Simulation summary

bare Cu(111), reaction Hf(OiPr)4 → Hf(OiPr)3* + OiPr* (Hf(OiPr)4 = tetraisopropoxohafnium), 1.48 nm² cell / r2SCAN+rVV10 (remark: this method missed its lab check on barriers) / E_TS − E_IS, with the adsorbed state as initial state (IS): 0.55 eV / energy of the transition state with respect to the separated reactants: -1.44 eV